Computed values

formula  space group  case  functional  result
orthorhombic ScHfIr2  Cmmm, orthorhombic  -  PBEsol  ν_VRH 0.337; polycrystalline longitudinal elastic wave velocity v_l 4.460 km s⁻¹; S-wave velocity of the polycrystalline material 2.212 km s⁻¹; Debye temperature from elastic wave velocities 289.4 K
tetragonal La2NiGaC  P4/mmm, tetragonal  -  HISS  cell volume per atom 21.3 Å³/atom
tetragonal PdNiCuAl  I-4m2, tetragonal  -  PBEsol  softest optical mode frequency at q = 0 (negative if unstable) 151.2 cm-1; e-ph resistivity at 300 K (I ∥ ab) 5.748 micro-ohm cm; c-axis ρ_e-ph at 300 K 2.745 micro-ohm cm; electron-phonon interaction constant lambda 0.145; 300 K electron mean free path 25.90 nm
monoclinic HgZn2Se3  C2, monoclinic  -  LDA  cell volume per atom 21.2 Å³/atom
BeAg2I4  I-42m  -  r2SCAN  average electron effective mass 0.26 m₀
Cu4Sn2S2Te3Se  P1  -  PBEsol  formation energy per atom -0.18 eV atom⁻¹
trigonal SrPbSO6  P312, trigonal  -  r2SCAN  softest optical mode frequency at q = 0 (negative if unstable) 64.61 cm-1; orientationally averaged electronic relative permittivity ε_r,∞ 3.893; directionally averaged long-wavelength refractive index 1.973; birefringence Δn (n_e − n_o) -0.364
tetragonal HfTiN2O  I4mm, tetragonal  +1.6% biaxial strain in the (110) plane  r2SCAN  ε_zz (z normal to the (110) plane) -0.786 %